{"compound": "subsurface interstitial Si under the Pd(111) surface", "system": "1.7 Si atoms/nm², most stable site 2.15 to 4.3 Å deep", "method": "r2SCAN+rVV10 on rescaled rev-vdW-DF2 geometries", "remark": "the same calculation in rev-vdW-DF2 missed its lab check on pure metals; metastable, as a structure with a displaced host atom lies lower", "absorption energy (Si taken from solid Si, negative if exothermic) [eV]": -0.79, "ΔE relative to on-surface Si [eV]": 0.57}
{"compound": "B at a subsurface interstitial site of Al-terminated Al3Ti(110)", "system": "1.4 B atoms/nm², most stable site 2.15 to 5 Å deep", "method": "r2SCAN+rVV10 on rescaled rev-vdW-DF2 geometries", "remark": "the same calculation in rev-vdW-DF2 missed its lab check on pure metals", "absorption energy of B relative to BH3(g) − 3/2 H2(g) (negative = exothermic) [eV]": -0.20, "ΔE relative to on-surface B [eV]": -0.58}
{"compound": "subsurface O interstitial in RuAl(110) (Al/Ru termination)", "system": "1.3 O atoms/nm², most stable site up to 2.15 Å deep", "method": "r2SCAN+rVV10 on rescaled rev-vdW-DF2 geometries", "remark": "the same calculation in rev-vdW-DF2 missed its lab check on pure metals; the slab may have a lower magnetic state", "absorption energy (O referenced to gas-phase H2O − H2, negative = exothermic) [eV]": 1.33, "ΔE relative to on-surface O [eV]": 2.19}
{"compound": "B absorbed interstitially beneath the Si-terminated RhSi(011) surface (MnP-type structure)", "system": "axes b < a < c, 1.3 B atoms/nm², most stable site up to 2.15 Å deep", "method": "BEEF-vdW on rescaled rev-vdW-DF2 geometries", "remark": "the same calculation in rev-vdW-DF2 missed its lab check on pure metals; metastable, as a structure with a displaced host atom lies lower", "absorption energy of B relative to BH3(g) − 3/2 H2(g) (negative = exothermic) [eV]": 0.08, "ΔE relative to on-surface B [eV]": -0.11}
{"compound": "subsurface fluorine occupying an interstitial position in Mo(100)", "system": "1.3 F atoms/nm², most stable site up to 2.15 Å deep", "method": "r2SCAN+rVV10 on rescaled rev-vdW-DF2 geometries", "remark": "the same calculation in rev-vdW-DF2 missed its lab check on pure metals", "energy of absorption per F atom from HF gas, releasing ½ H2 gas (negative for exothermic uptake) [eV]": 3.61, "ΔE relative to on-surface F [eV]": 5.47}
{"compound": "B absorbed interstitially below the stepped Rh(211) surface", "system": "1.4 B atoms/nm², most stable site 2.15 to 4.3 Å deep", "method": "r2SCAN+rVV10 on rescaled rev-vdW-DF2 geometries", "remark": "the same calculation in rev-vdW-DF2 missed its lab check on pure metals; the slab may have a lower magnetic state", "absorption energy of B relative to BH3(g) − 3/2 H2(g) (negative = exothermic) [eV]": -1.19, "ΔE relative to on-surface B [eV]": 1.04}
{"compound": "subsurface interstitial S under the ferromagnetic Co(0001) surface", "system": "2.1 S atoms/nm², most stable site 2.15 to 4.3 Å deep", "method": "rev-vdW-DF2", "remark": "this method missed its lab check on pure metals; metastable, as a structure with a displaced host atom lies lower", "absorption energy (S referenced to gas-phase H2S − H2, negative = exothermic) [eV]": 2.40, "ΔE relative to on-surface S [eV]": 4.48}
{"compound": "subsurface oxygen occupying an interstitial position in Ru(10-11)", "system": "1.5 O atoms/nm², most stable site up to 2.15 Å deep", "method": "BEEF-vdW on rescaled rev-vdW-DF2 geometries", "remark": "the same calculation in rev-vdW-DF2 missed its lab check on pure metals", "absorption energy (O referenced to gas-phase H2O − H2, negative = exothermic) [eV]": 2.62, "ΔE relative to on-surface O [eV]": 3.09}